[DFT (LDA)] tetragonal Cu2Ag3Co [P4mm]: calculated band-gap energy = 0.00 eV
[PBEsol+D3] cubic CsSnBr3 [Pm-3m] (remark: doubtful: the gap is so narrow that the bands may be crossed or inverted): calculated band-gap energy = 0.03 eV